First-principles data

formula; system; theory; remark; result
C interstitial near the interface of SiO₂ on the (0001) and (000-1) faces of 4H-SiC, model 3; 1.5 Å deep in the 4H-SiC from interface 1, Si face (0001) in contact with SiO₂, bonds to 2 C + 1 Si in charge state +2, to 1 C + 3 Si in charge state -2; hybrid DFT (HSE06); "one site in one model; the defect moves or rebonds away from this site; its depth differs with its charge; this method missed its lab check"; "(+1/0) charge transition level above the a-SiO₂ VBM 3.80 eV; (+1/0) charge transition level below the CBM of amorphous SiO₂ 3.68 eV"
Ti interstitial near the SiO₂/Si(001) interface (model 2); 1.0 Å into the Si from interface 1, bonded to 3 O + 1 Si at charge +2, bonded to 3 O + 1 Si at charge -1; hybrid DFT (HSE06); "one site in one model; a metastable level"; "(0/-1) charge transition level above the a-SiO₂ VBM 4.50 eV; (0/-1) charge transition level below the CBM of amorphous SiO₂ 2.97 eV"